DFT results

Calculations on an O atom (in C6O5W; bonded to C; O-C 1.14 Å) of reacted W(CO)6 (split into C6O5W (on Si and Ti) and O (on Si and Ti)) on pristine C54 TiSi₂(001) (θ = 0.64 nm⁻²) with RPBE ΔSCF on r2SCAN+rVV10 geometries (remark: its lab check passed, but had no case like this; the thin slab distorts; the surface is metastable, as it has a lower form; other products may be lower) yield an EB(O 1s) (EF = 0, calibrated to one experimental line) of 533.18 eV.

Calculations on a defect pair of a substitutional manganese impurity at the gallium site and a substitutional phosphorus impurity at the nitrogen site (Mn_Ga–P_N) in GaN (charge 0, spin 2, about C3v symmetry, nucleus: P with 1 Mn at 2.24 Å and 3 Ga at 2.24 Å, part of the defect, 2.24 Å from the atom with the most spin) with PBEsol on HSE06 geometries yield a spin density integrated over the atom's Voronoi cell of -0.079 electrons.

With rev-vdW-DF2, we obtain for an ordered monolayer of the sulfonic acid C18H38O3S (R-SO3H → RSO3* + ½ H2, R = octadecyl) on bare (110)-oriented tungsten surface (areal density 3.54 nm⁻², 1-molecule supercell) a number of gauche torsions along the tails, Ng of 0 per cell, a number of adsorbate–surface bonds averaged over the molecules of 3 per molecule and a mean bond length between adsorbate O and surface W of 2.26 Å.

With hybrid DFT (HSE06), we obtain for a Si dangling bond (backed by two O and one Si) with added F near the interface of SiO2 on Si(001) (model 2) (in the amorphous SiO₂, 0.9 Å away from interface 1) (remark: one site in one model; shallow levels aren't counted; a lower structure may be missing) a most stable charge state over the full Si bandgap of 0.00 e.